Formula, Symmetry, Method, dip position in the reflection spectrum [nm], Reflectivity at the dip [%]
VCrB2, Amm2, DFT-r2SCAN, 460, 44
V4Mo3Cr2, C2/m, DFT-r2SCAN, 410, 56
CaRhSb2, R3m, r²SCAN+rVV10, 560, 42
rhombohedral Sc8CN3S3, "R-3m, No. 166", DFT-r2SCAN, 410, 21
HfRh2Pt, P4/mmm, DFT-r2SCAN, 570, 42
hexagonal Th2AuSi3, "P-6m2, No. 187", DFT-r2SCAN, 460, 50
hexagonal La3Mg2Pd3, "P63/mcm, No. 193", DFT-r2SCAN, 430, 39
BaMgIn, P4/nmm, DFT-r2SCAN, 480, 36
La3RhAu2, C2/m, DFT-r2SCAN, 480, 39
trigonal LiTi3S6, "P-3m1, No. 164", r²SCAN+rVV10, 400, 25
tetragonal VMn6Ge, "P4/mmm, No. 123", DFT-r2SCAN, 500, 41
orthorhombic Ti2Co3Ni3, "Pmmm, No. 47", DFT-r2SCAN, 480, 62
tetragonal LaTa2Ru2, "I4/mmm, No. 139", DFT-r2SCAN, 490, 49
inverse perovskite Ti3InN, -, DFT-r2SCAN, 720, 44
tetragonal LaAgAuSi2, "I-4m2, No. 119", DFT-r2SCAN, 690, 44
orthorhombic Sc4RuRh3, "Pmmm, No. 47", DFT-r2SCAN, 430, 34
rhombohedral Sc4Ni2RhZn, "R-3m, No. 166", DFT-r2SCAN, 420, 34
Ca2Zn5Ge3, P-4m2, DFT-r2SCAN, 530, 56
rhombohedral La8AsSe3S4, "R-3m, No. 166", r²SCAN+rVV10, 560, 11
Sr2Mg3Au2, C2/m, DFT-r2SCAN, 690, 66
monoclinic Ta5NbC6, "C2/m, No. 12", DFT-r2SCAN, 410, 28
TbB2C2, P4/mbm, DFT-r2SCAN, 440, 20
tetragonal Co2RuIr, "I-4m2, No. 119", DFT-r2SCAN, 650, 65
tetragonal PrAgSb2, "P4/nmm, No. 129", r²SCAN+rVV10, 490, 44
SrCaPd2P2, P-3m1, DFT-r2SCAN, 460, 39
rhombohedral InTi4Se8, "R-3m, No. 166", r²SCAN+rVV10, 460, 26
Ti2AsTe6, C2/m, r²SCAN+rVV10, 600, 37
orthorhombic Mg2RuIn, "Imm2, No. 44", DFT-r2SCAN, 610, 46
BaMg2PtGe, I4mm, DFT-r2SCAN, 440, 49
Y3Zn8, Immm, DFT-r2SCAN, 460, 36
La3SeS2, P-3m1, r²SCAN+rVV10, 520, 17
monoclinic ScZr2As3, "C2/m, No. 12", DFT-r2SCAN, 620, 37